Calculated properties

Crystal & Symmetry & Case & Method & Remark & Result \\
\hline
Ga₈P₅As₃ & R3m & V(P)⁰ (site 4 of 5), relative to the pure elements, supercell of 48 atoms & DFT (LDA) & doubtful: it includes the strain energy of another functional's geometry & E_f 3.7 eV \\
hafnium tungsten nitride HfWN & P3m1 & (11-20) facet, film thickness 4.7 Å & DFT-PBEsol & - & calculated band gap 0.0 eV \\